Computed values

monoclinic Pb2YF7 (space group C2/c) / DD-RSH-CAM with spin-orbit coupling / calculated smallest vertical gap relative to the band gap Eg, both from DD-RSH-CAM: 0.07 eV
orthorhombic Li2SnSe3 (space group Imm2) / DD-RSH-CAM with spin-orbit coupling / calculated smallest vertical gap relative to the band gap Eg, both from DD-RSH-CAM: 0.00 eV
tetragonal silver aluminum telluride (space group I-42d) / DD-RSH-CAM with spin-orbit coupling / calculated smallest vertical gap relative to the band gap Eg, both from DD-RSH-CAM: 0.00 eV
monoclinic Ga(SO4)F (space group Cm) / DD-RSH-CAM with spin-orbit coupling / calculated smallest vertical gap relative to the band gap Eg, both from DD-RSH-CAM: 0.00 eV
trigonal CaZn2P2 (space group P-3m1) / DD-RSH-CAM with spin-orbit coupling / calculated smallest vertical gap relative to the band gap Eg, both from DD-RSH-CAM: 0.57 eV
orthorhombic Mg3PoS2 (space group Cmc21) / DD-RSH-CAM with spin-orbit coupling / calculated smallest vertical gap relative to the band gap Eg, both from DD-RSH-CAM: 0.04 eV
rhombohedral lithium aluminum hexahydride (space group R-3) / DD-RSH-CAM / calculated smallest vertical gap relative to the band gap Eg, both from DD-RSH-CAM: 0.22 eV
tetragonal zinc indium selenide (space group I-4) / DD-RSH-CAM with spin-orbit coupling / calculated smallest vertical gap relative to the band gap Eg, both from DD-RSH-CAM: 0.00 eV
thiogallate-type cadmium thioaluminate / DD-RSH-CAM with spin-orbit coupling / calculated smallest vertical gap relative to the band gap Eg, both from DD-RSH-CAM: 0.05 eV
trigonal SrZn2P2 (space group P-3m1) / DD-RSH-CAM with spin-orbit coupling / calculated smallest vertical gap relative to the band gap Eg, both from DD-RSH-CAM: 0.48 eV
chalcopyrite ZnGeP2 (space group I-42d) / DD-RSH-CAM with spin-orbit coupling / calculated smallest vertical gap relative to the band gap Eg, both from DD-RSH-CAM: 0.12 eV
rhombohedral ZnAlPS (space group R3) / DD-RSH-CAM with spin-orbit coupling / calculated smallest vertical gap relative to the band gap Eg, both from DD-RSH-CAM: 0.32 eV
monoclinic CsAg3S2 (space group C2/m) / DD-RSH-CAM with spin-orbit coupling / calculated smallest vertical gap relative to the band gap Eg, both from DD-RSH-CAM: 0.00 eV
chalcopyrite-type CuPN2 / DD-RSH-CAM with spin-orbit coupling / calculated smallest vertical gap relative to the band gap Eg, both from DD-RSH-CAM: 0.44 eV
orthorhombic lithium thioindate (space group Pna21) / DD-RSH-CAM with spin-orbit coupling / calculated smallest vertical gap relative to the band gap Eg, both from DD-RSH-CAM: 0.00 eV
tetragonal MgCdBe2Te4 (space group I-4) / DD-RSH-CAM with spin-orbit coupling / calculated smallest vertical gap relative to the band gap Eg, both from DD-RSH-CAM: 0.00 eV
tetragonal RbBaAgC4 (space group I4mm) / DD-RSH-CAM with spin-orbit coupling / calculated smallest vertical gap relative to the band gap Eg, both from DD-RSH-CAM: 0.26 eV
hexagonal NaPbBiCl6 (space group P-6) / DD-RSH-CAM with spin-orbit coupling / calculated smallest vertical gap relative to the band gap Eg, both from DD-RSH-CAM: 0.05 eV
tetragonal BaCd(N3)4 (space group I-42m) / DD-RSH-CAM with spin-orbit coupling / calculated smallest vertical gap relative to the band gap Eg, both from DD-RSH-CAM: 0.00 eV
tetragonal Cd2AlPN4 (space group I-4) / DD-RSH-CAM with spin-orbit coupling / calculated smallest vertical gap relative to the band gap Eg, both from DD-RSH-CAM: 0.88 eV
monoclinic RbTlSbF5 (space group Cm) / DD-RSH-CAM with spin-orbit coupling / calculated smallest vertical gap relative to the band gap Eg, both from DD-RSH-CAM: 0.31 eV
monoclinic HgPdS2 (space group C2/m) / DD-RSH-CAM with spin-orbit coupling / calculated smallest vertical gap relative to the band gap Eg, both from DD-RSH-CAM: 0.52 eV
trigonal TlB2F7 (space group P31) / DD-RSH-CAM with spin-orbit coupling / calculated smallest vertical gap relative to the band gap Eg, both from DD-RSH-CAM: 0.10 eV
tetragonal Cs4ICl3 (space group P4/mmm) / DD-RSH-CAM with spin-orbit coupling / calculated smallest vertical gap relative to the band gap Eg, both from DD-RSH-CAM: 0.00 eV
elpasolite (dipotassium sodium hexafluoroaluminate) / DD-RSH-CAM / calculated smallest vertical gap relative to the band gap Eg, both from DD-RSH-CAM: 0.00 eV
rhombohedral K4MgH6 (space group R-3c) / DD-RSH-CAM / calculated smallest vertical gap relative to the band gap Eg, both from DD-RSH-CAM: 0.25 eV
tetragonal Na6BiH2Br (space group P4/mmm) / DD-RSH-CAM with spin-orbit coupling / calculated smallest vertical gap relative to the band gap Eg, both from DD-RSH-CAM: 0.00 eV
rhombohedral In2SnBr6 (space group R3) / DD-RSH-CAM with spin-orbit coupling / calculated smallest vertical gap relative to the band gap Eg, both from DD-RSH-CAM: 0.59 eV
rhombohedral Rb2AgC3 (space group R3m) / DD-RSH-CAM with spin-orbit coupling / calculated smallest vertical gap relative to the band gap Eg, both from DD-RSH-CAM: 0.07 eV
Li2SnS3 (space group C2/c) / DD-RSH-CAM with spin-orbit coupling / calculated smallest vertical gap relative to the band gap Eg, both from DD-RSH-CAM: 0.05 eV
trigonal Cs2TlCl3 (space group P-3m1) / DD-RSH-CAM with spin-orbit coupling / calculated smallest vertical gap relative to the band gap Eg, both from DD-RSH-CAM: 0.18 eV
TlF (space group P63/m) / DD-RSH-CAM with spin-orbit coupling / calculated smallest vertical gap relative to the band gap Eg, both from DD-RSH-CAM: 0.14 eV